DFT results

Task: estimate the revPBE result for Ti3AlC (Pm-3m).
Answer: heat of formation -0.64 eV atom⁻¹

Task: estimate the DFT (r2SCAN) result for HfTa3Cr2C6 (#5) (spins ferromagnetic) (remark: doubtful: it includes the strain energy of another functional's geometry).
Answer: heat of formation -0.53 eV atom⁻¹

Q: What does PET-OMat-S (machine-learned potential) give for Na3SI (#221) (started as Pm-3m)?
A: The heat of formation is -1.16 eV atom⁻¹.

Q: What does MACE-MPA-0 (machine-learned potential) give for SnZn3O4 (#8)?
A: The heat of formation is -1.36 eV atom⁻¹.

Task: estimate the DFT (PBE) result for AlPb2TaO6 (Pmm2).
Answer: heat of formation -2.21 eV atom⁻¹

Q: What does optB88-vdW give for SnWS2Se2 (#156)?
A: The heat of formation is -0.34 eV atom⁻¹.

Task: estimate the DFT (PBEsol) result for HfMoN2 (#187).
Answer: heat of formation -1.06 eV atom⁻¹

Q: What does DFT (PBE) give for K2MgSnO4 (#216)?
A: The heat of formation is -1.67 eV atom⁻¹.